Compound & Space group & Case & Functional & Remark & Result & experimental value \\
\hline
TaSb7Se13 & R3m & - & r2SCAN+rVV10 & - & bulk modulus K 15 GPa & - \\
cubic VRh2Be & Fm-3m & - & DFT-PBEsol & - & mass per unit volume 9.15 g/cc; energy above the convex hull of competing phases 78 meV atom⁻¹; total DOS at the Fermi energy 1.06 per eV per atom & - \\
MgMnVO3 & P3m1 & - & hybrid DFT (HSE06) & - & theoretical minimum vertical gap between the valence and conduction bands 2.66 eV & - \\
orthorhombic barium disilicide & Pnma & - & r2SCAN+rVV10 & - & modulus of elasticity in shear 22 GPa; elastic modulus 55 GPa & - \\
GeBPO5 & Pna21 & - & r2SCAN+rVV10 & - & formation energy from the elements -2.18 eV per atom & - \\
cubic RbRh2F6 & Fd-3m & - & DFT-PBEsol & - & total magnetic moment per atom 0.11 μB per atom & - \\
tetragonal SrCaNi2O4 & I4/mmm & NM calculation & DFT (r2SCAN) & - & bulk modulus K 143 GPa & - \\
(10-10)-oriented hexagonal Nb3VN4 surface & P6_3/mmc & - & DFT (r2SCAN) & - & E_vac − E_F 4.26 eV & - \\
CuV8O20 & P2/m & - & DFT (r2SCAN) & the magnetic order is undecided & largest atomic magnetic moment 0.12 μ_B; volume magnetization μ_0M 0.03 T; spin polarization ratio at the Fermi energy (absolute value) 99 % & - \\
orthorhombic ScIn5Al6O18 & Pmc2_1 & - & hybrid DFT (HSE06) & - & E (HSE06) 302 GPa; shear modulus (HSE06) 119 GPa; volumetric elastic modulus 222 GPa & - \\
LaVP2 & P4/nmm & - & r2SCAN+rVV10 & - & mass per unit volume 5.40 g/cc; energy above the convex hull of competing phases 186 meV atom⁻¹; cohesive energy (E_coh) 5.25 eV per atom; total DOS at the Fermi energy 0.21 per eV per atom & - \\
orthorhombic Sr2ScO3 & Immm & - & DFT (r2SCAN) & - & mean atomic volume 16.0 Å³/atom & - \\
Mg2PtTe & R-3m & - & DFT (r2SCAN) & - & mean atomic volume 22.3 Å³/atom & - \\
Mn4C & Pm-3m & - & DFT (r2SCAN) & - & bulk modulus K 103 GPa & - \\
ε-ferric oxyhydroxide & - & - & r2SCAN+U & - & formation energy from the elements -1.48 eV per atom & FeO(OH) (orthorhombic): formation enthalpy -558.1 kJ/mol (298 K) \\
In5Ge3 & P-1 & - & DFT (r2SCAN) & - & mass per unit volume 6.31 g/cc; cohesive energy (E_coh) 2.93 eV per atom; total DOS at the Fermi energy 0.28 per eV per atom & - \\
tetragonal Ta2RhZn & P4/mmm & - & DFT (r2SCAN) & - & mass per unit volume 13.92 g/cc; energy above the convex hull of competing phases 29 meV atom⁻¹; cohesive energy (E_coh) 6.07 eV per atom; total DOS at the Fermi energy 0.47 per eV per atom & - \\
trigonal FeInSe3 & P3m1 & - & r2SCAN+rVV10 & - & mass per unit volume 5.46 g/cc; cohesive energy (E_coh) 3.60 eV per atom & - \\
GdLuY2RuBr5 & P42/nnm & - & DFT (r2SCAN) & - & bulk modulus K 24 GPa & - \\
monoclinic K2Ag4Te3 & C2/m & - & r2SCAN+rVV10 & - & total magnetic moment per atom 0.00 μB per atom & - \\
YNi2Al3 & P6/mmm & (21-31) surface, no spin & DFT (r2SCAN) & - & surface energy σ 1.78 J/m^2 & - \\
tetragonal TiMoFeRu3GaGe & P4/nmm & - & DFT (r2SCAN) & the magnetic order is undecided & total magnetic moment per atom 0.00 μB per atom & - \\
monoclinic Sr6ZrTi3Tc2O18 & C2/m & - & r2SCAN+U & - & largest atomic magnetic moment 1.56 μ_B; volume magnetization μ_0M 0.00 T; energy gain of the FM state over the most stable alternative spin configuration -62 meV per magnetic atom & - \\
tetragonal Co4Pd4Zn & I4/mmm & double counting: fixed, bands: pbesol, kelvin: 600 & PBEsol+DMFT at 600 K with a fixed double counting & - & proportion of states on the magnetic ions at the poorer edge of the DMFT band gap, defined as 0 if the gap is absent or set by a broad band 0.00 % & - \\